According to transition-state theory on optB88-vdW//r2SCAN+rVV10, (dimethylamino)dimethyl(3,3,3-trifluoropropyl)silane adsorbed on amorphous SiO₂ with 4.1 OH per 100 Å² of surface (surface cell area 1.45 nm²) (remark: not checked against measurements; one patch of a glass that a learned potential made; the slab has a lower form) has a Arrhenius activation energy of molecular desorption (250 °C) of 1.31 eV, a log10 of the rate constant of molecular desorption in s⁻¹ (150 °C) of 3.8, a log10 of the rate constant of molecular desorption in s⁻¹ (250 °C) of 6.9, a log10 of the rate constant of molecular desorption in s⁻¹ (350 °C) of 8.9 and a log10 of the rate constant of molecular desorption in s⁻¹ (450 °C) of 10.3. According to transition-state theory on r2SCAN+rVV10, (cyclopentadienyl)tris(dimethylamido)hafnium adsorbed on a full inhibitor layer of acetylacetone (enol) (bound by Hacac + NH2* → C5H7O2* + NH3; 3.4 per nm²), less one molecule per cell, on amorphous Si₃N₄ with surface densities of 4.3 NH₂ and 4.3 NH per nm² (surface cell area 1.16 nm²) (remark: not checked against measurements; one patch of a glass that a learned potential made; the slab has a lower form; with estimated vibrations) has a Arrhenius activation energy of molecular desorption (250 °C) of 0.80 eV, a log10 of the prefactor of molecular desorption in s⁻¹ (250 °C) of 19.1, a log10 of the rate constant of molecular desorption in s⁻¹ (150 °C) of 9.6, a log10 of the rate constant of molecular desorption in s⁻¹ (250 °C) of 11.4 and a log10 of the rate constant of molecular desorption in s⁻¹ (350 °C) of 12.7. At the transition-state theory on optB88-vdW//r2SCAN+rVV10 level, bis(tert-butylimido)bis(dimethylamido)molybdenum adsorbed on a full inhibitor layer of butanethiol (bound by BuSH → C4H9* + S* + ½ H2; 2.7 per nm²) on W (110), bare (surface cell area 1.48 nm²) (remark: not checked against measurements; the inhibitors move aside, over an unknown barrier; with estimated vibrations) shows a Arrhenius activation energy of molecular desorption (250 °C) of 1.01 eV, a log10 of the rate constant of molecular desorption in s⁻¹ (150 °C) of 7.6, a log10 of the rate constant of molecular desorption in s⁻¹ (250 °C) of 9.9 and a log10 of the rate constant of molecular desorption in s⁻¹ (350 °C) of 11.5.